Calculated properties

Calculations on the gas-phase dissociation VCl3(SMe) → VCl3 + SMe with PBE0-D3(BJ)//ωB97X-D3(BJ) (remark: not checked against measurements) yield a bond dissociation energy at 0 K of 2.23 eV.

Calculations on the gas-phase dissociation ZrCl4(thf) → ZrCl4 + THF (thf: tetrahydrofuran) with r²SCAN-D4//ωB97X-D3(BJ) (remark: not checked against measurements) yield a bond dissociation energy at 0 K of 0.89 eV.

With B2GP-PLYP-D3(BJ)//ωB97X-D3(BJ), we obtain for C2H6(g) dissociating to CH3(g) + CH3(g) (parent molecule: ethane) (remark: not checked against measurements) a bond dissociation energy at 0 K of 3.71 eV.

Calculations on the gas-phase dissociation GeCl2(NEtMe) → GeCl(NEtMe) + Cl with r²SCAN-D4//ωB97X-D3(BJ) (remark: not checked against measurements) yield a bond dissociation energy at 0 K of 2.21 eV.

With PBE0-D3(BJ)//ωB97X-D3(BJ), we obtain for the gas-phase dissociation SiH(OH) → Si(OH) + H (remark: not checked against measurements) a bond dissociation energy at 0 K of 2.97 eV.

With r²SCAN-D4//ωB97X-D3(BJ), we obtain for gas-phase AsHF fragmenting into AsF and atomic hydrogen (remark: not checked against measurements) a bond dissociation energy at 0 K of 2.78 eV.

Calculations on gas-phase SOBr fragmenting into SO and atomic bromine with B2GP-PLYP-D3(BJ)//ωB97X-D3(BJ) (remark: not checked against measurements) yield a bond dissociation energy at 0 K of 1.70 eV.

Calculations on the ZrF + OH dissociation channel of the isolated ZrF(OH) molecule with r²SCAN-D4//ωB97X-D3(BJ) (remark: not checked against measurements; a ground state's spin is unsure) yield a bond dissociation energy at 0 K of 5.56 eV.

Calculations on the SiF3 + O2CH dissociation channel of the isolated SiF3(O2CH) molecule with CCSD(T)//ωB97X-D3(BJ) (remark: not checked against measurements) yield a bond dissociation energy at 0 K of 5.60 eV.

Calculations on the gas-phase dissociation AuI2 → AuI + I with ωB97M-V//ωB97X-D3(BJ) (remark: not checked against measurements) yield a bond dissociation energy at 0 K of 1.62 eV.

Calculations on the gas-phase dissociation TaCl2(OEt) → TaCl(OEt) + Cl with PBE0-D3(BJ)//ωB97X-D3(BJ) (remark: not checked against measurements; a ground state's spin is unsure) yield a bond dissociation energy at 0 K of 4.76 eV.

With r²SCAN-D4//ωB97X-D3(BJ), we obtain for the gas-phase dissociation SiCpF → SiF + Cp (remark: not checked against measurements) a bond dissociation energy at 0 K of 3.20 eV.

Calculations on the gas-phase dissociation ZrCpBr2 → ZrCpBr + Br with PBE0-D3(BJ)//ωB97X-D3(BJ) (remark: not checked against measurements) yield a bond dissociation energy at 0 K of 4.42 eV.

With B2GP-PLYP-D3(BJ)//ωB97X-D3(BJ), we obtain for the gas-phase dissociation Hf(MeCp)Me → Hf(MeCp) + CH3 (remark: not checked against measurements; spin-contaminated) a bond dissociation energy at 0 K of 3.08 eV.

With PBE0-D3(BJ)//ωB97X-D3(BJ), we obtain for the gas-phase dissociation APTES → CH3CH2OSi(CH2CH2CH2)(OCH2CH3)2 + NH2 (parent molecule: (3-aminopropyl)triethoxysilane) (remark: not checked against measurements) a bond dissociation energy at 0 K of 3.54 eV.

Calculations on the gas-phase dissociation CuH(vtms) → Cu(vtms) + H (vtms: vinyltrimethylsilane) with B2GP-PLYP-D3(BJ)//ωB97X-D3(BJ) (remark: not checked against measurements) yield a bond dissociation energy at 0 K of 3.56 eV.